Computed values

[r2SCAN on HSE06 geometries] α-Al2O3, (Ga_Al–C_O) defect complex, charge +3, spin 1/2, about C1 symmetry, nucleus: O with 3 Al at 1.82 to 1.96 Å and 1 Ga at 1.91 Å, 2.69 Å from the atom with the most spin (remark: in a test radical the isotropic part was over 25% off the all-electron value): ¹⁷O Fermi contact term = -13.7 MHz, axial component of the ¹⁷O hyperfine tensor, (A∥ − A_iso)/2 = -6.92 MHz
[TASK] near-interface C_O in an a-Al2O3/a-In3GaZn2O8 stack, within non-crystalline In3GaZn2O8, 5.3 Å from interface no. 1 (remark: one site in one model; the glass itself may hold the carrier; includes a wider rearrangement of the stack; an unsure charge correction; the same calculation in HSE06 missed its lab check): (+6/+4) charge transition level above the a-In3GaZn2O8 VBM = 1.93 eV
[r2SCAN+rVV10] a-SiO2 surface, F surface density 4.1 nm⁻², etch step (*O)SiF3 + CF3(g) → *O• + SiF3(CF3)(g) (CF3• breaking the last Si-O back bond, from the Si side; once the site has reacted with 2 HF), bonded neighbors of one Si in the initial state: F (1.56 Å), F (1.57 Å), F (1.57 Å), O (1.60 Å), lateral cell area 1.45 nm² (remark: this method missed its lab check on barriers; a lower path may exist; one patch of a glass that a learned potential made; one site of one small amorphous model; other bonds change too; semilocal DFT tends to lower or remove radicals' barriers; the surface is metastable, as it has a lower form): reverse activation energy from the adsorbed products = 0.42 eV, Ea,overall (largest rise from any state to a later one, incl. desorption) = 3.26 eV
[rev-vdW-DF2] Si(111), with one OH on each top Si atom, band of the rock of CH3 bonded to Si (the 3rd highest in wavenumber of 3 such; one mode per cell) at the reacting site after the step O-H* + SiMe3(NMe2) → O-SiMe3* + HNMe2, 1.2 nm² cell (remark: not checked against measurements; an idealized termination; the product may have lower forms): integrated IR absorption intensity per cell, polarised along the surface normal = 0.1 km/mol
[DFT-HSE06] near-interface Si_Ga in an a-SiO2/a-InGaZnO4 stack, 3.0 Å into the amorphous InGaZnO4 from interface 2, at a site bonded to 4 O, Fermi level at the VBM of amorphous InGaZnO4, against Si and α-Ga (remark: one site in one model; a hybrid's energy for a metal is a doubtful reference; not checked against measurements): formation energy, charge state +1 = -5.33 eV
[PBEsol ΔSCF on r2SCAN+rVV10 geometries] pristine Al(111), C atom (bonded to 3 F and C; one of 2 alike) of intact adsorbed hexafluoroacetylacetone (enol), surface coverage 0.91 nm⁻² (remark: not checked against measurements): core-level C 1s binding-energy shift (relative to C bonded to 3 F and C in gaseous Hhfac, a mean over 2 such atoms, after adding the adsorbate-free surface's work function) = -2.77 eV
[DFT-r2SCAN] beta-Ga2O3 (C2/m), (V_Ga–Ca_Ga) defect complex, first Ga site 4-coordinate by O, mean 1.84 Å, second Ga site 6-coordinate by O, mean 2.00 Å, spin-only moments 0 μB (charge -2) and 1 μB (charge -3), charge -2 in a higher-lying local minimum (remark: one charge is never the lowest (negative U); may be a broken-symmetry spin state; the pair isn't bound at some charges; an unsure charge correction; such energies were too low in their lab check): vertical optical emission energy, conduction band to defect, charge -2 before capture = 1.20 eV
[DFT-r2SCAN] zinc-blende InAs (F-43m), Pb on In's site, charge +1 (remark: the host's gap nearly or wholly closes in this functional): harmonic lead–arsenic stretch constant for the 4 closest arsenic atoms = 5.0 eV/Å²
[binary-encounter-Bethe (BEB) theory on G0W0 levels//ωB97X-D3(BJ)] gaseous Cu(nacnac)(SMe2), name: (dimethyl sulfide)(N,N'-dimethyl-2,4-pentanediiminato)copper (remark: not checked against measurements): Maxwell-averaged electron ionisation rate coefficient ⟨σv⟩ at Te = 2 eV = 2.4e-15 m³/s, Maxwell-averaged electron ionisation rate coefficient ⟨σv⟩ at Te = 3 eV = 1.2e-14 m³/s, Maxwell-averaged electron ionisation rate coefficient ⟨σv⟩ at Te = 5 eV = 6.2e-14 m³/s, Maxwell-averaged electron ionisation rate coefficient ⟨σv⟩ at Te = 10 eV = 2.8e-13 m³/s
[harmonic transition-state theory on r2SCAN+rVV10//rev-vdW-DF2] HCl* + O* → OH* + Cl* on NiAl (100), Al-terminated surface (remark: the same calculation in rev-vdW-DF2 missed its lab check on barriers; no saddle, as the path falls straight to the products; a reactant or product has no intact minimum): log10(k_rev/s⁻¹) at 300 °C, per site at unit coverages = -3.3
[DFT-r2SCAN] amorphous-phase In2O3, O atom (bonded to 3 In; to 4 In without the defect; 2.57 Å from the defect) at two interstitial H from a split H2 (charge 0; as one H on metal and a hydroxyl; the metals nearest to either H are In at 1.9 Å, In at 2.1 Å, In at 2.6 Å, In at 2.6 Å and In at 3.1 Å) (remark: not checked against measurements; a learned potential made the glass; includes a lasting rearrangement of the glass; with the core hole its sign may differ): O 1s binding energy shift without final-state effects, relative to the O average in the defect-free film = -0.10 eV, initial-state chemical shift of the O 1s XPS binding energy from the same atom's defect-free value = -0.63 eV
[ωB97X-D3(BJ)] the transition state of the gas-phase protolysis Pt(CH3O)Cl(CO)2 + CH3OH → Pt(CH3O)2(CO)2 + HCl, singlet path, step 1 of 2: imaginary frequency magnitude = 56 1/cm, sum of Hirshfeld atomic charges Σq over the fragment from reactant 1 = -0.11 e
[HSE06-D3(BJ)//r2SCAN+rVV10] Si0.5Ge0.5(100), with OH on each dimer's Si and H on its Ge, on alternate sides of the row, etch step (*GeH)(*Si)2Si(OH) + HBr(g) → (*Si)2SiBr(OH) + *GeH2 (HBr breaking the Si-Ge dimer bond), at a site where one Si atom starts bonded to O at 1.66, Si at 2.35, Si at 2.37, Ge at 2.47 Å, 1.22 nm² cell (remark: not checked against measurements; one random arrangement of the alloy): reaction energy ΔEr from the isolated reactants to the product = -1.12 eV
[PW6B95-D3(BJ)//ωB97X-D3(BJ)] gas-phase protolysis Pt(CH3)3Cp + HCOOH → Pt(HCOO)(CH3)3 + CpH (remark: the same calculation in ωB97M-V missed its lab check on activation energies; part of the path wasn't followed, so the barrier may be higher): activation enthalpy ΔH‡ at 298 K for the singlet pathway from isolated reactants = 74.2 kJ mol⁻¹
[DFT-r2SCAN] non-crystalline In–Ga–Zn oxide with [In]:[Ga]:[Zn] = 3:2:1, Zn atom (bonded to 5 O; 3.52 Å from the defect) at an O vacancy holding two H (charge +2; as one H on metal and a hydroxyl; the missing O was bonded to 2 In, 1 Ga and 1 Zn; nearest metals Zn at 1.8 Å, Ga at 1.9 Å, In at 2.8 Å, In at 2.8 Å and In at 3.2 Å) (remark: such values missed their lab check; a learned potential made the glass; the sign means little, as η is near 1): zinc-67 quadrupolar coupling C_Q = -11.0 MHz, ηQ = 0.90
[DFT-r2SCAN] a-In-Zn-O (cation ratio In:Zn = 5:1), In atom (bonded to 5 O; 3.23 Å from the defect) at an O vacancy holding one H (charge +1; as H on metal; the missing O was bonded to 4 In; nearest metals In at 2.0 Å, In at 2.3 Å, In at 2.5 Å, In at 2.9 Å and Zn at 3.4 Å) (remark: not checked against measurements; a learned potential made the glass; without the cell's charged background, about 0.2 eV higher per unit of positive charge; with the core hole its sign may differ): In 1s binding energy shift without final-state effects, relative to the In average in the defect-free film = -0.23 eV, initial-state chemical shift of the In 1s XPS binding energy from the same atom's defect-free value = -0.04 eV